Computed values

With HSE, we obtain for HfMnAs2 (space group P-3m1) a calculated band gap of 0.00 eV.

Calculations on monoclinic Ba6PtAg3 (space group P2_1/c) with r²SCAN yield a calculated band gap of 0.00 eV.